* Ba6TeSe2S3 (space group C2/m): r²SCAN+rVV10 phonon cutoff frequency 235 1/cm, highest zone-center longitudinal optical phonon frequency 235 1/cm, DOS-weighted average phonon frequency ω_av 111 1/cm, Debye characteristic temperature from the first moment of the phonon spectrum 214 K, maximum phonon gap 0 1/cm, E_ZPE 20.7 meV per atom
* Cs2LiVO4 (space group Cmc21), holes: HSE06 + SOC (remark: The holes are so heavy that they may hop rather than move in bands, which the calculation assumes) thermoelectric power at room temperature and a carrier density of 1e+18 cm⁻³ 768 μV K⁻¹, thermoelectric power at room temperature and a carrier density of 1e+19 cm⁻³ 569 μV K⁻¹, thermoelectric power at room temperature and a carrier density of 1e+20 cm⁻³ 371 μV K⁻¹, thermoelectric power at room temperature and a carrier density of 1e+21 cm⁻³ 173 μV K⁻¹
* Ho2SiO4Se (space group Pbcm), at 300 K: r2SCAN median heat-carrier MFP 16 nm, median group velocity of heat-carrying phonons 2.2 km s⁻¹, median τ of heat-carrying phonons 7.8 ps
* SrAu2Ga2 (space group P4/nmm): r2SCAN plasma frequency along the a axis 5.8 eV, plasma energy along the c axis 3.8 eV
* Li2TaNbO6 (space group R3), Nb 3d level, reference: niobium, in space group 229: r2SCAN VBM-referenced binding energy (BE) 204.50 eV, core-level shift 2.20 eV, initial-state contribution to the binding energy shift 0.37 eV, final-state contribution to the core-level shift 1.83 eV
* CaFe3O(PO4)3 (space group P21/m), at 300 K: r²SCAN+U upper cut-off frequency enclosing 50% of the integrated spectral thermal conductivity κ(ω) 63 1/cm, upper cut-off frequency enclosing 90% of the integrated spectral thermal conductivity κ(ω) 191 1/cm
* CaTiF6 (space group R-3): HSE06 high-frequency dielectric constant 2.02, index of refraction (n) 1.42, birefringence 0.004, below-gap reflectance 0.030, high-frequency polarizability α_∞ 8.03 Å³ per formula unit
* Sr2MnHfS5 (space group Cmc21): r²SCAN and PBEsol+U single-crystal elastic constant C11 114 GPa, single-crystal elastic constant C12 26.6 GPa, single-crystal elastic constant C13 24.8 GPa, single-crystal elastic constant C22 79.0 GPa, single-crystal elastic constant C23 33.6 GPa, single-crystal elastic constant C33 48.7 GPa
* AgCuHgSnTe4 (space group I-4), holes: r²SCAN + SOC (remark: The undoped crystal's own electrons and holes change the coefficient by 10 μV/K or more up to 10²⁰ per cm³ at 300 K, up to 10²⁰ at 600 K and up to 10²⁰ at 900 K, and the second set's often at heavier doping and lower temperature too. Those values, of which some even have their sign reversed, hang on the overlap, and on giving electrons and holes the same relaxation time. r2SCAN can close a real gap. HSE06 gives these bands a gap of 0.11 eV) thermoelectric power at 900 K and a carrier density of 1e+18 cm⁻³ -32 μV K⁻¹, thermoelectric power at 900 K and a carrier density of 1e+19 cm⁻³ -27 μV K⁻¹, thermoelectric power at 900 K and a carrier density of 1e+20 cm⁻³ 26 μV K⁻¹, thermoelectric power at 900 K and a carrier density of 1e+21 cm⁻³ 93 μV K⁻¹
* Li2ZnSiO4 (space group Pmn21): r2SCAN single-crystal elastic constant C11 230 GPa, single-crystal elastic constant C12 74.0 GPa, single-crystal elastic constant C13 62.9 GPa, single-crystal elastic constant C22 155 GPa, single-crystal elastic constant C23 51.2 GPa, single-crystal elastic constant C33 183 GPa
* melilite-type Sr2ZnGe2O7: r2SCAN enthalpy of formation -2.39 eV per atom
* ScGe2 (space group I41/amd): r2SCAN critical temperature for superconductivity with Coulomb parameter μ* = 0.10 2.8 K, critical temperature for superconductivity with Coulomb parameter μ* = 0.16 0.96 K